DFT-r2SCAN run on Cu3In2Cr4Se12 [C2/m, no. 12] finished: mean Bader charge (Cu) = 0.52 e, mean Bader charge (In) = 1.21 e, mean Bader charge (Cr) = 1.26 e, mean Bader charge (Se) = -0.75 e